First-principles data

r2SCAN meta-GGA run on NaAuTe (space group Cmcm) finished: high-frequency dielectric constant = 6.29, min ω_opt(Γ) = -20 cm⁻¹, highest phonon frequency at Γ with the non-analytical term correction = 194 cm⁻¹
r2SCAN+rVV10, from the optical spectrum run on Zr2TiBeN (space group Cmcm) finished: free-carrier plasma energy = 3.20 eV
r2SCAN meta-GGA run on Ca8Si19O40F12 (space group P1) finished: mass per unit volume = 2.59 g/cc, E_hull (compound itself excluded from the hull) = 46 meV/atom, cohesive energy E_c = 6.19 eV per atom
DFT (PBEsol) run on NaCa3Cd4 (space group P4/mmm) finished: line resistivity at 8 nm linewidth and 300 K (square cross-section) = 29.1 μΩ cm